Relaxed structures from a DFT study of Ga on Si's site near the interface of amorphous SiO2 on amorphous InGaZnO4

They can include metastable forms and reference structures, such as a clean host or a free molecule. Learned potentials proposed many of the starting structures, and made any amorphous part.

A periodic cell (Ga41In40O300Si69Zn40, net moment 1 μB), relaxed in HSE06:
490
Lattice="11 11 0 -11 11 0 0 0 26.3236" pbc="T T T"
O -4.137 4.558 0.012
O -6.253 10.326 0.02
O 4.758 10.324 0.008
O -4.13 15.556 0.011
Si -1.703 10.079 0.091
Si 9.311 10.082 0.081
O -3.394 9.969 0.169
O 7.62 9.968 0.166
O -1.262 11.553 0.396
O 9.747 11.556 0.387
O -4.295 12.901 0.413
O 6.705 12.901 0.415
O 1.546 7.5 0.528
O 1.549 18.496 0.524
Zn 0.425 5.813 0.593
Zn -2.163 13.159 0.585
Zn 8.836 13.155 0.59
O -6.362 14.768 0.56
O 4.633 14.769 0.569
Zn 0.428 16.81 0.593
O 2.163 2.503 0.727
Ga -4.736 11.162 0.719
Ga 6.272 11.157 0.714
O 2.162 13.504 0.72
O -8.876 10.453 0.815
O 2.14 10.457 0.816
In -5.616 5.81 0.924
In 5.388 5.804 0.924
O -1.481 6.059 0.997
O -1.478 17.059 0.991
O -4.365 7.468 1.12
O 6.644 7.461 1.119
O -1.02 9.053 1.172
O -1.008 20.056 1.164
In -2.395 7.609 1.878
Ga 0.928 8.723 1.925
In -2.384 18.612 1.873
Ga 0.931 19.729 1.914
Zn 2.994 3.878 1.98
Zn 2.993 14.877 1.978
O -1.948 3.225 2.179
O 1.046 4.738 2.19
In -9.095 12.01 2.202
In 1.909 12.01 2.198
O -1.948 14.226 2.176
O 1.047 15.736 2.19
O -4.955 10.783 2.48
O 6.048 10.777 2.475
O 4.318 5.41 2.682
Zn -6.386 9.389 2.737
Zn 4.614 9.387 2.741
O 4.318 16.413 2.682
O -8.279 8.471 2.844
Ga -0.312 3.611 2.865
O 2.718 8.468 2.851
Ga -0.31 14.607 2.864
O -0.027 7.489 3.095
O -10.254 10.257 3.125
O 0.747 10.256 3.122
O -0.026 18.49 3.084
O -5.01 13.838 3.195
O 5.992 13.839 3.193
O 0.438 2.007 3.309
O 0.437 13.002 3.304
O -7.493 10.943 3.351
O 3.511 10.938 3.356
O -7.879 13.538 3.443
O 3.122 13.531 3.436
Zn -3.145 13.494 3.461
Zn 7.856 13.501 3.47
O -2.839 8.556 3.658
O 8.162 8.555 3.654
Zn 3.661 6.996 3.763
Ga -5.45 15.51 3.803
Ga 5.552 15.511 3.8
Zn 3.662 17.998 3.759
O -3.985 5.614 3.926
Zn 0.804 5.908 3.901
Zn -3.591 10.306 3.855
Zn 7.413 10.307 3.852
O -3.987 16.612 3.93
Zn 0.802 16.909 3.902
In -5.967 12.203 4.021
In 5.037 12.201 4.016
Ga -8.763 9.855 4.162
Ga 2.235 9.856 4.167
O -2.449 11.846 4.238
O 8.553 11.848 4.24
O -5.861 8.218 4.276
O 5.14 8.214 4.277
O -0.641 4.528 4.498
O -0.639 15.523 4.498
In -0.365 11.621 4.649
In -0.364 0.625 4.652
In -1.049 8.167 4.78
In -1.045 19.174 4.768
O 2.415 6.138 4.946
Zn -4.161 7.4 4.861
Zn 6.844 7.399 4.86
O 2.418 17.138 4.939
Ga -8.446 13.205 5.174
Ga 2.558 13.199 5.17
O -4.836 10.894 5.27
O 6.168 10.891 5.267
In -2.586 4.951 5.379
O -9.265 11.562 5.398
O 1.734 11.558 5.395
In -2.582 15.942 5.371
O -6.241 15.58 5.465
O 4.763 15.579 5.461
O -3.704 14.174 5.596
O 7.3 14.176 5.593
O -8.373 9.017 5.713
O 2.619 9.014 5.719
O -0.46 9.845 5.718
O -0.467 20.849 5.716
O -2.41 6.961 5.829
O -2.398 17.954 5.822
O -6.752 12.88 5.907
O 4.254 12.875 5.9
Zn -5.939 9.319 5.983
Zn 5.066 9.319 5.98
O 0.186 7.022 6.116
O 0.192 18.027 6.095
O 1.871 14.56 6.246
O -0.892 1.873 6.301
O 1.867 3.561 6.26
Zn -0.127 3.665 6.331
Ga 3.147 4.979 6.293
O -0.895 12.867 6.3
Zn -0.123 14.657 6.336
Ga 3.15 15.978 6.287
In -3.07 12.261 6.355
In 7.932 12.264 6.357
Ga 1.889 7.529 6.531
Ga 1.892 18.532 6.524
Ga -5.351 14.53 6.747
Ga 5.65 14.532 6.746
O -4.765 7.958 6.967
O 6.245 7.957 6.959
O -1.547 4.796 7.287
In -8.995 10.493 7.255
In 2.002 10.488 7.257
O -1.551 15.793 7.285
O 2.994 17.379 7.449
O 2.986 6.375 7.459
Ga -0.982 6.631 7.521
O -2.826 10.524 7.455
O 8.171 10.532 7.465
Ga -0.991 17.638 7.492
Zn -0.96 9.836 7.598
O -6.753 10.159 7.564
O 4.253 10.152 7.564
Ga -6.496 11.979 7.648
Ga 4.509 11.973 7.643
O -4.871 12.846 7.604
O 6.131 12.846 7.603
Zn -0.96 20.841 7.597
O -4.408 4.916 7.687
O -4.411 15.914 7.689
Ga -3.47 8.86 7.894
Ga 7.53 8.865 7.896
O -7.004 14.897 7.905
O 3.994 14.891 7.895
O 1.595 8.624 8.198
O -8.254 12.268 8.191
O 2.748 12.262 8.169
O 1.596 19.628 8.184
Zn -0.634 1.666 8.332
O -1.78 8.134 8.262
Zn -0.638 12.659 8.332
O -1.78 19.137 8.252
Zn -5.288 6.634 8.402
Zn 5.71 6.631 8.382
O -10.68 10.993 8.436
O 0.317 10.987 8.444
O -2.514 13.23 8.44
O 8.488 13.236 8.442
Ga 2.397 3.029 8.465
Ga 2.398 14.018 8.453
Ga -3.029 4.035 8.603
Ga -3.029 15.031 8.6
O 0.565 3.263 8.744
O 0.563 14.262 8.71
O 0.366 6.169 8.801
O 0.364 17.178 8.766
In 2.3 6.967 9.414
Ga -4.189 12.484 9.396
Ga 6.815 12.484 9.398
In 2.303 17.967 9.4
O -6.639 7.642 9.502
O 4.367 7.636 9.489
O -4.151 9.125 9.599
O 6.851 9.12 9.603
Ga -0.208 15.688 9.63
Ga -0.21 4.68 9.672
In -6.249 9.622 9.711
In 4.754 9.621 9.716
O -5.966 11.715 9.672
O 5.036 11.714 9.671
Zn -6.162 15.097 9.824
Zn 4.833 15.085 9.816
O -2.044 4.892 9.93
O -4.369 14.303 9.931
O 6.627 14.306 9.927
O -2.041 15.875 9.931
Zn 0.936 9.634 9.987
Zn 0.933 20.64 9.979
O 3.125 14.012 10.244
O -7.872 14.032 10.258
O -4.686 6.151 10.439
O -4.692 17.126 10.436
O 3.51 5.57 10.598
O 3.521 16.555 10.559
O -8.14 10.125 10.736
O 2.858 10.125 10.734
O -0.685 10.324 10.847
O 10.316 10.349 10.831
O -3.324 11.715 10.824
O 7.68 11.722 10.828
In -2.647 9.68 10.897
In 8.362 9.679 10.898
In -7.844 12.122 10.979
In 3.166 12.118 11
O 1.411 7.985 11.117
O 1.412 18.991 11.088
Ga -3.054 5.836 11.224
Ga -3.051 16.834 11.216
O 0.552 4.966 11.334
Ga -6.207 6.732 11.323
Ga 4.801 6.756 11.304
O 0.575 15.962 11.276
O -1.216 2.512 11.429
O -1.2 13.48 11.417
Zn 2.385 4.284 11.547
Zn 2.402 15.285 11.521
O -1.999 7.262 11.683
O -1.997 18.252 11.667
Ga -0.404 0.896 11.826
Ga -0.392 11.869 11.843
In -3.22 13.642 11.793
In 7.754 13.658 11.801
O 1.294 1.59 11.976
O 4.744 8.493 12.046
O 1.298 12.579 11.991
O -6.256 8.482 12.071
O -5.249 13.467 12.34
In 0.142 17.898 12.317
In 0.145 6.897 12.362
O 5.741 13.483 12.353
Zn -0.41 3.821 12.625
O -3.389 4.627 12.575
Zn -0.342 14.789 12.575
O -3.391 15.619 12.57
In -8.304 8.911 12.742
In 2.709 8.909 12.747
O -3.43 9.471 12.804
O 7.61 9.48 12.802
O -7.375 12.115 13.046
O 4.602 5.694 13.107
O 3.629 12.123 13.066
O 4.583 16.697 13.076
O 2.221 6.844 13.419
O -1.068 11.023 13.401
O 9.959 11.059 13.399
O 2.218 17.854 13.388
O 2.488 4.16 13.483
Zn -2.483 7.896 13.534
Ga -5.247 9.187 13.532
Ga 5.772 9.17 13.528
Si -5.872 12.519 13.533
Si 5.142 12.521 13.542
O 2.477 15.16 13.452
O -0.636 16.439 13.604
Zn -2.485 18.861 13.555
O -0.564 19.402 13.633
O -0.731 5.479 13.659
O -0.586 8.371 13.713
O -5.059 11.12 13.68
O 5.943 11.11 13.663
Zn -3.08 11.188 13.736
Zn 7.928 11.196 13.695
O 1.372 10.127 13.755
O -9.609 10.154 13.773
In -5.053 15.188 13.791
Si 3.146 5.608 13.922
In 5.975 15.21 13.89
Si 3.135 16.613 13.9
In 1.916 2.012 13.989
In 1.936 13.047 13.999
O -2.76 13.086 13.981
O 8.242 13.086 13.988
Si -0.159 9.867 14.148
O -0.121 13.652 14.138
Si -0.153 20.877 14.127
O -0.121 2.671 14.158
O 6.625 7.713 14.296
O -4.338 7.772 14.411
O -6.911 9.226 14.531
O 4.081 9.212 14.516
O -5.89 13.548 14.751
O 5.143 13.526 14.778
Si -1.523 13.543 14.949
Si -1.523 2.525 14.966
Si -1.132 16.439 15.139
Si -1.241 5.435 15.189
O -2.145 17.681 15.326
O -2.345 6.627 15.385
O -1.9 4.004 15.529
O -4.644 5.308 15.514
O 3.513 5.632 15.507
O -1.898 15.042 15.468
O 3.431 16.616 15.491
Si -3.987 6.728 15.615
O -0.642 10.034 15.702
O -4.377 15.947 15.651
O -0.663 21.002 15.681
Ga -3.917 17.776 15.768
O -8.852 12.993 15.955
O 2.128 13.005 15.969
Si -6.927 9.695 16.096
Si 4.059 9.672 16.084
O 0.147 16.56 16.105
O -1.297 1.516 16.202
O 0.006 5.7 16.159
O -1.295 12.556 16.205
O -5.62 10.621 16.297
O 5.387 10.567 16.294
O 2.753 10.509 16.507
O 7.895 10.725 16.549
O -3.108 10.775 16.483
O -8.236 10.509 16.55
Si -1.501 11.016 16.648
Si 9.501 10.979 16.655
Si 3.555 5.106 17.049
O -4.31 7.393 17.047
Si 3.629 16.103 17.019
O 4.202 8.437 17.098
O -6.737 8.456 17.098
Si -8.506 12.007 17.147
Si 2.477 11.991 17.137
O 4.434 14.727 17.075
O -6.548 14.783 17.083
Si -4.486 11.198 17.263
Si 6.498 11.151 17.284
O 6.618 7.334 17.36
O -4.671 12.799 17.421
O 6.314 12.751 17.433
O 2.045 4.87 17.582
Si 0.559 5.505 17.646
Si 0.622 16.458 17.627
O 2.148 15.936 17.672
Si -5.701 7.493 17.871
Si 5.165 7.498 17.994
O 3.783 12.409 18.015
O -7.198 12.453 18.011
Si -6.015 13.548 17.958
Si 4.967 13.506 17.956
O 4.495 17.106 17.955
O 4.309 6.127 18.052
O 9.977 10.749 18.17
O -1.074 10.758 18.171
O 1.267 11.924 18.204
O -9.706 11.963 18.225
O 0.622 6.99 18.29
O 0.553 17.955 18.254
O -0.437 4.569 18.515
O -0.376 15.504 18.481
O -4.542 10.543 18.741
O 6.392 10.505 18.765
Si -0.055 0.714 19.04
Si -0.072 11.692 19.04
O -0.908 2.068 19.277
O -5.235 8.075 19.319
O -0.913 13.047 19.298
O -5.64 14.112 19.436
O 5.335 14.064 19.438
O 5.527 8.11 19.462
O 2.575 19.082 19.574
Si 1.177 7.388 19.739
O 2.593 8.167 19.651
Si 1.128 18.364 19.692
Si -0.678 3.576 19.767
Si -0.648 14.557 19.759
Si -5.145 9.6 19.897
Si 5.785 9.636 19.971
O -6.682 9.933 20.3
O 0.286 10.999 20.441
O 3.096 3.942 20.453
O 0.153 8.366 20.52
O 4.293 10.046 20.472
O -10.709 11.033 20.453
O 3.117 15.017 20.472
O 0.144 19.396 20.453
O 1.401 6.027 20.564
O 1.313 17.024 20.564
O 0.622 3.542 20.71
O -1.922 4.082 20.692
O 0.654 14.507 20.701
Si -6.318 14.85 20.683
Si 4.695 14.829 20.686
O -1.886 15.094 20.678
Si -7.691 8.796 20.833
O 5.183 5.38 20.878
Si 3.304 8.859 20.941
O 5.277 16.331 20.876
Si 1.773 4.567 21.105
Si 1.759 15.581 21.105
Si 0.577 9.707 21.342
O -4.311 9.785 21.258
O 6.711 9.794 21.274
Si 0.595 20.707 21.304
O -6.969 7.631 21.709
O -8.838 9.545 21.688
O 4.004 7.679 21.822
O 2.127 9.568 21.785
O -6.032 14.021 22.037
O 4.952 13.985 22.039
Si -6.002 6.389 22.063
Si 4.976 6.42 22.095
Si -2.2 3.956 22.278
Si -2.185 14.958 22.261
O -4.55 6.959 22.432
O 6.453 6.953 22.421
O -3.457 14.011 22.523
O 7.526 14.02 22.55
O 1.921 4.727 22.698
O -0.237 9.834 22.705
O 1.89 15.741 22.7
O -0.19 20.792 22.691
O -2.135 8.036 22.838
Si -4.289 10.363 22.786
Si 6.749 10.365 22.801
O -2.124 19.031 22.836
O -4.956 11.832 22.886
O 6.069 11.825 22.923
O -0.863 3.429 23.013
O -2.485 5.407 22.993
Si -4.89 13.429 23.001
Si 6.097 13.422 23.018
O -0.854 14.431 23.005
O -2.484 16.405 22.977
O -2.715 10.597 23.119
O 8.331 10.6 23.106
Si -3.169 6.87 23.214
Si -3.166 17.868 23.205
O 4.347 16.561 23.321
O 4.362 5.57 23.36
Si -1.611 9.468 23.412
Si 9.424 9.459 23.399
O -4.955 9.36 23.837
O 6.095 9.35 23.847
Si 2.91 5.066 23.911
Si 2.901 16.067 23.897
O -5.209 13.897 24.522
O 5.767 13.898 24.532
Si -0.454 3.462 24.582
Si -0.449 14.46 24.575
O 2.35 6.347 24.746
O 2.356 17.351 24.735
O 0.714 2.38 24.839
O 2.952 3.7 24.794
O -3.437 6.909 24.822
O 0.717 13.375 24.832
O 2.95 14.703 24.783
O -3.432 17.9 24.814
O -1.333 9.4 24.991
O -1.307 20.404 24.982
O -8.181 9.093 25.078
O 2.823 9.091 25.081
O -8.043 11.928 25.108
O 2.964 11.929 25.103
O -0.131 4.953 25.174
O -0.126 15.949 25.172
O -1.884 3.197 25.334
O -1.881 14.194 25.325
Si 2.227 2.374 25.432
Si 2.23 13.374 25.426
In 6.182 8.445 25.632
In -4.828 8.452 25.625
In -2.312 16.276 25.646
In -2.317 5.279 25.652
Si 2.743 7.586 25.717
Si 2.743 18.586 25.711
Si -7.854 10.489 25.884
Si 3.155 10.49 25.881
Si -5.056 14.221 26.096
Si 5.937 14.221 26.104
O -6.704 7.289 26.187
O 4.295 7.287 26.195

A periodic cell (Ga41In40O300Si69Zn40, charge -1), relaxed in HSE06:
490
Lattice="11 11 0 -11 11 0 0 0 26.3236" pbc="T T T"
O -4.128 4.56 0.011
O -6.243 10.328 0.005
O 4.764 10.329 0
O -4.128 15.556 -0.001
Si -1.699 10.082 0.089
Si 9.308 10.078 0.083
O -3.39 9.968 0.166
O 7.619 9.967 0.173
O -1.263 11.557 0.392
O 9.748 11.554 0.376
O -4.292 12.901 0.405
O 6.71 12.9 0.406
O 1.55 7.503 0.527
O 1.55 18.497 0.522
Zn 0.429 5.814 0.595
Zn -2.164 13.163 0.592
Zn 8.841 13.155 0.586
O -6.358 14.767 0.551
O 4.641 14.769 0.563
Zn 0.427 16.808 0.598
O 2.172 2.508 0.722
Ga -4.731 11.162 0.717
Ga 6.273 11.16 0.717
O 2.168 13.508 0.723
O -8.862 10.462 0.811
O 2.148 10.466 0.815
In -5.613 5.808 0.923
In 5.391 5.802 0.92
O -1.477 6.06 0.993
O -1.478 17.058 0.99
O -4.358 7.464 1.109
O 6.649 7.456 1.115
O -1.015 9.056 1.169
O -1.01 20.055 1.168
In -2.389 7.612 1.874
Ga 0.932 8.72 1.931
In -2.383 18.608 1.879
Ga 0.931 19.721 1.922
Zn 2.993 3.881 1.984
Zn 2.989 14.879 1.987
O -1.953 3.222 2.177
O 1.044 4.735 2.188
In -9.089 12.012 2.199
In 1.913 12.011 2.204
O -1.953 14.225 2.185
O 1.043 15.734 2.193
O -4.951 10.78 2.477
O 6.047 10.775 2.477
O 4.321 5.406 2.678
Zn -6.382 9.387 2.745
O 4.315 16.408 2.678
O -8.279 8.469 2.844
Zn 4.617 9.385 2.754
Ga -0.316 3.608 2.862
O 2.721 8.467 2.851
Ga -0.313 14.605 2.87
O -0.029 7.486 3.091
O -10.25 10.254 3.119
O 0.752 10.255 3.121
O -0.029 18.484 3.086
O -5.011 13.836 3.193
O 5.987 13.831 3.188
O 0.43 1.999 3.293
O -7.488 10.941 3.348
O 0.43 12.995 3.3
O 3.512 10.938 3.36
O -7.884 13.534 3.441
O 3.117 13.531 3.444
Zn -3.145 13.498 3.481
Zn 7.854 13.498 3.474
O -2.839 8.559 3.649
O 8.162 8.552 3.657
Zn 3.662 6.993 3.765
Ga -5.447 15.508 3.804
Ga 5.549 15.502 3.797
Zn 3.659 17.994 3.759
O -3.988 5.604 3.917
Zn 0.797 5.903 3.909
Zn -3.588 10.308 3.861
Zn 7.412 10.303 3.859
O -3.984 16.61 3.935
Zn 0.794 16.904 3.917
In -5.964 12.201 4.023
In 5.039 12.197 4.026
Ga -8.763 9.859 4.165
Ga 2.235 9.857 4.173
O -2.447 11.845 4.249
O 8.552 11.843 4.239
O -5.86 8.208 4.274
O 5.141 8.207 4.283
O -0.647 4.522 4.494
O -0.64 15.518 4.504
In -0.364 0.624 4.649
In -0.363 11.622 4.659
In -1.055 8.164 4.777
In -1.046 19.173 4.772
O 2.415 6.129 4.938
Zn -4.161 7.395 4.852
Zn 6.843 7.395 4.876
O 2.42 17.131 4.938
Ga -8.441 13.203 5.178
Ga 2.565 13.197 5.183
O -4.842 10.883 5.268
O 6.163 10.881 5.268
In -2.593 4.945 5.379
O -9.262 11.558 5.39
O 1.739 11.555 5.4
In -2.584 15.941 5.385
O -6.239 15.576 5.464
O 4.762 15.573 5.458
O -3.701 14.169 5.591
O 7.297 14.166 5.584
O -8.365 9.014 5.71
O 2.623 9.008 5.717
O -0.452 9.838 5.712
O -0.451 20.846 5.711
O -2.422 6.958 5.811
O -2.395 17.953 5.823
O -6.748 12.874 5.904
O 4.261 12.876 5.91
Zn -5.94 9.312 5.988
Zn 5.064 9.31 5.997
O 0.181 7.01 6.102
O 0.196 18.022 6.091
O -0.887 1.87 6.297
O 1.866 3.561 6.25
Zn -0.126 3.664 6.335
Ga 3.148 4.978 6.294
O -0.891 12.865 6.31
O 1.872 14.56 6.25
Ga 3.152 15.978 6.291
In -3.062 12.267 6.373
In 7.939 12.264 6.364
Zn -0.121 14.655 6.354
Ga 1.879 7.529 6.532
Ga 1.893 18.534 6.528
Ga 5.64 14.518 6.747
Ga -5.351 14.537 6.757
O -4.764 7.956 6.972
O 6.252 7.953 6.967
O -1.548 4.794 7.277
In -8.991 10.49 7.255
In 2.014 10.481 7.268
O -1.544 15.793 7.286
O -2.813 10.517 7.444
O 8.182 10.521 7.444
O 3.001 17.383 7.447
O 2.975 6.374 7.453
Ga -0.974 6.622 7.523
Ga -0.982 17.634 7.497
Zn -0.947 9.825 7.596
O 4.248 10.144 7.575
O -6.752 10.157 7.568
O -4.87 12.849 7.607
O 6.134 12.836 7.608
Zn -0.952 20.836 7.594
O -4.407 4.907 7.675
Ga -6.493 11.977 7.654
Ga 4.514 11.96 7.668
O -4.401 15.918 7.685
Ga -3.466 8.859 7.896
Ga 7.536 8.865 7.905
O -7.005 14.899 7.899
O 3.994 14.894 7.897
O -1.778 8.125 8.248
O 1.573 8.618 8.183
O -8.255 12.271 8.171
O 2.75 12.265 8.172
O -1.77 19.135 8.248
O 1.595 19.625 8.179
Zn -0.631 1.662 8.336
Zn -5.288 6.628 8.401
Zn 5.723 6.639 8.422
O -10.676 10.991 8.431
O 0.32 10.986 8.443
Zn -0.639 12.656 8.351
O -2.516 13.235 8.449
O 8.493 13.233 8.433
Ga 2.4 3.029 8.466
Ga 2.399 14.021 8.461
Ga -3.035 4.028 8.604
Ga -3.036 15.037 8.622
O 0.566 3.262 8.734
O 0.562 14.262 8.715
O 0.37 6.16 8.793
O 0.375 17.169 8.76
In 2.306 6.976 9.414
Ga -4.202 12.501 9.415
Ga 6.817 12.476 9.406
In 2.304 17.966 9.404
O -6.637 7.641 9.498
O 4.361 7.638 9.487
O -4.145 9.139 9.6
O 6.868 9.124 9.61
Ga -0.214 15.69 9.638
Ga -0.209 4.676 9.671
In -6.246 9.621 9.723
O -5.973 11.719 9.671
O 5.037 11.704 9.677
In 4.769 9.605 9.77
Zn -6.169 15.11 9.843
Zn 4.837 15.084 9.828
O -2.044 4.892 9.917
O -4.382 14.315 9.937
O 6.629 14.301 9.924
O -2.045 15.904 9.928
Zn 0.923 9.646 10
Zn 0.937 20.643 9.987
O 3.128 14.015 10.246
O -7.872 14.024 10.25
O -4.686 6.144 10.431
O -4.698 17.139 10.447
O 3.505 5.564 10.578
O 3.521 16.555 10.561
O -8.142 10.125 10.729
O 2.847 10.129 10.734
O -0.698 10.359 10.841
O 10.33 10.359 10.835
O -3.346 11.738 10.845
O 7.695 11.716 10.82
In -2.657 9.72 10.906
In 8.385 9.654 10.924
In -7.851 12.122 10.992
In 3.154 12.119 11.001
O 1.393 7.995 11.099
O 1.409 18.988 11.085
Ga -3.051 5.827 11.22
Ga -3.057 16.846 11.245
O 0.551 4.964 11.327
Ga -6.204 6.732 11.322
O 0.568 15.967 11.28
O -1.209 2.516 11.43
Ga 4.796 6.72 11.365
O -1.224 13.495 11.422
Zn 2.389 4.282 11.54
Zn 2.389 15.288 11.521
O -1.996 7.247 11.682
O -2.003 18.283 11.663
Ga -0.394 0.901 11.84
In 7.763 13.639 11.812
In -3.248 13.669 11.836
Ga -0.403 11.895 11.859
O 1.299 1.606 11.985
O 4.74 8.51 12.027
O 1.294 12.589 11.979
O -6.247 8.488 12.057
O 5.744 13.478 12.347
In 0.125 17.91 12.321
In 0.149 6.894 12.358
O -5.255 13.508 12.396
Zn -0.392 3.819 12.63
O -3.389 4.617 12.567
Zn -0.382 14.81 12.584
O -3.379 15.63 12.585
In -8.301 8.908 12.743
In 2.707 8.91 12.75
O -3.422 9.472 12.809
O 7.631 9.51 12.816
O -7.377 12.101 13.043
O 4.575 5.691 13.079
O 3.623 12.132 13.063
O 4.594 16.705 13.073
O 2.204 6.847 13.381
O -1.079 11.02 13.402
O 9.972 11.072 13.411
O 2.491 15.167 13.45
O 2.227 17.859 13.382
O 2.463 4.161 13.468
Zn -2.48 7.89 13.525
Ga -5.239 9.19 13.525
Ga 5.776 9.166 13.532
Si 5.139 12.521 13.538
Si -5.881 12.523 13.55
O -0.626 16.449 13.613
Zn -2.496 18.864 13.605
O -0.564 19.413 13.634
O -0.727 5.477 13.66
O -0.586 8.371 13.704
O 1.363 10.133 13.743
O -5.059 11.118 13.66
O 5.935 11.112 13.667
Zn 7.928 11.196 13.734
O -9.601 10.148 13.77
Zn -3.087 11.197 13.76
Si 3.134 5.612 13.904
In 5.979 15.21 13.884
Si 3.144 16.62 13.896
In 1.944 2.04 14.006
O -2.755 13.09 14.016
In 1.936 13.062 13.995
O 8.249 13.09 14
In -5.001 15.201 13.979
Si -0.164 9.866 14.143
O -0.119 13.625 14.109
Si -0.144 20.882 14.132
O -0.111 2.672 14.163
O 6.622 7.718 14.25
O -4.331 7.769 14.408
O -6.901 9.21 14.521
O 4.068 9.212 14.515
O -5.945 13.489 14.802
O 5.14 13.532 14.77
Si -1.51 2.528 14.975
Si -1.499 13.546 14.963
Si -1.148 16.462 15.148
Si -1.225 5.438 15.193
O -2.174 17.684 15.315
O -2.334 6.627 15.389
O -1.884 4.007 15.539
O -4.632 5.305 15.509
O 3.408 5.648 15.492
O -1.829 15.034 15.497
O 3.442 16.626 15.487
Si -3.976 6.726 15.612
O -0.643 10.021 15.7
O -4.676 16.059 15.708
Ga -4.003 17.68 15.73
O -0.649 21.009 15.687
O -8.906 12.957 15.98
O 2.128 13.043 15.969
Si -6.92 9.678 16.086
Si 4.04 9.678 16.082
O 0.145 16.615 16.105
O -1.287 1.52 16.211
O 0.024 5.71 16.158
O -1.255 12.548 16.21
O -5.604 10.59 16.289
O 5.371 10.572 16.292
O -8.235 10.48 16.532
O 2.739 10.542 16.475
O 7.892 10.743 16.519
O -3.099 10.791 16.479
Si -1.49 11.014 16.648
Si 9.499 10.98 16.652
Si 3.595 5.14 17.023
O -4.304 7.386 17.046
Si 3.63 16.107 17.015
O -6.736 8.438 17.089
O 4.144 8.469 17.13
Si 2.475 12.014 17.125
O -6.685 14.723 17.107
O 4.434 14.731 17.068
O 6.646 7.567 17.241
Si -8.512 11.968 17.153
Si 6.495 11.147 17.269
Si -4.487 11.202 17.253
O -4.691 12.796 17.412
O 6.312 12.752 17.419
O 2.087 4.992 17.637
Si 0.621 16.48 17.619
Si 0.576 5.539 17.65
O 2.148 15.95 17.664
Si -5.696 7.487 17.868
Si 5.219 7.547 17.932
Si -6.05 13.529 17.944
Si 4.97 13.508 17.945
O 4.438 6.131 17.98
O -7.194 12.386 18.014
O 3.781 12.419 18.011
O 4.503 17.1 17.96
O 9.952 10.746 18.175
O -1.065 10.756 18.174
O -9.697 11.895 18.25
O 1.268 11.941 18.198
O 0.546 7.022 18.311
O 0.564 17.969 18.267
O -0.406 4.564 18.503
O -0.368 15.519 18.479
O -4.527 10.543 18.734
O 6.402 10.521 18.759
Si -0.064 0.695 19.045
Si -0.067 11.702 19.035
O -0.89 2.068 19.267
O -5.232 8.077 19.314
O -0.912 13.055 19.294
O 5.55 8.108 19.439
O -5.66 14.093 19.423
O 5.344 14.071 19.427
O 2.566 8.163 19.645
O 2.588 19.096 19.58
Si 1.141 7.402 19.746
Si 1.146 18.368 19.701
Si -0.655 3.576 19.752
Si -0.647 14.568 19.75
Si -5.132 9.603 19.889
Si 5.793 9.631 19.95
O -6.664 9.943 20.306
O 4.294 10.036 20.446
O 0.3 11.018 20.441
O 3.103 3.982 20.462
O 0.137 8.387 20.543
O -10.749 11.023 20.473
O 3.119 14.994 20.471
O 0.16 19.386 20.476
O 1.363 6.04 20.573
O 1.347 17.027 20.567
O 0.637 3.537 20.707
O -1.901 4.084 20.679
O 0.651 14.516 20.7
Si 4.701 14.827 20.677
Si -6.311 14.853 20.668
O -1.884 15.099 20.676
Si -7.679 8.812 20.837
O 5.217 5.374 20.867
Si 3.303 8.854 20.918
O 5.266 16.336 20.872
Si 1.768 4.584 21.104
Si 1.769 15.576 21.102
Si 0.586 9.727 21.348
O -4.294 9.782 21.251
O 6.705 9.8 21.266
Si 0.6 20.706 21.317
O -6.961 7.643 21.716
O -8.826 9.569 21.686
O 4.004 7.672 21.795
O 2.138 9.574 21.778
O -6.027 14.022 22.024
O 4.969 13.986 22.03
Si -5.997 6.396 22.06
Si 4.982 6.418 22.074
Si -2.182 3.964 22.264
Si -2.184 14.956 22.257
O -4.54 6.957 22.42
O 6.452 6.962 22.419
O -3.451 14.002 22.519
O 7.541 14.03 22.54
O 1.909 4.74 22.7
O -0.226 9.864 22.714
O 1.901 15.734 22.698
O -0.168 20.772 22.716
O -2.125 8.047 22.833
Si -4.282 10.362 22.777
Si 6.76 10.365 22.791
O -2.117 19.022 22.831
O -4.957 11.829 22.874
O 6.092 11.831 22.929
O -0.853 3.435 23.009
O -2.465 5.418 22.974
Si -4.89 13.427 22.989
Si 6.115 13.429 23.011
O -0.853 14.435 23.007
O -2.492 16.4 22.979
O -2.71 10.605 23.12
O 8.346 10.592 23.088
Si -3.157 6.876 23.202
Si -3.167 17.868 23.201
O 4.361 5.571 23.339
O 4.354 16.569 23.322
Si 9.431 9.449 23.4
Si -1.602 9.48 23.409
O -4.945 9.356 23.828
O 6.109 9.356 23.845
Si 2.913 5.073 23.901
Si 2.908 16.071 23.895
O -5.207 13.892 24.512
O 5.782 13.913 24.523
Si -0.446 3.467 24.578
Si -0.444 14.465 24.576
O 2.36 6.352 24.745
O 2.359 17.357 24.73
O 0.722 2.385 24.837
O 2.958 3.705 24.785
O -3.428 6.908 24.81
O 0.724 13.383 24.833
O 2.957 14.71 24.787
O -3.431 17.903 24.81
O -1.329 9.402 24.99
O -1.32 20.391 24.986
O -8.177 9.096 25.076
O 2.826 9.096 25.081
O -8.035 11.934 25.1
O 2.97 11.936 25.102
O -0.125 4.958 25.172
O -0.123 15.956 25.169
O -1.876 3.199 25.331
O -1.873 14.197 25.331
Si 2.236 2.38 25.427
Si 2.237 13.381 25.428
In -2.311 5.281 25.648
In 6.186 8.448 25.63
In -4.823 8.453 25.619
In -2.31 16.281 25.641
Si 2.749 7.59 25.717
Si 2.746 18.589 25.71
Si -7.846 10.494 25.878
Si 3.16 10.496 25.88
Si -5.053 14.22 26.085
Si 5.946 14.224 26.098
O -6.702 7.29 26.187
O 4.301 7.292 26.196
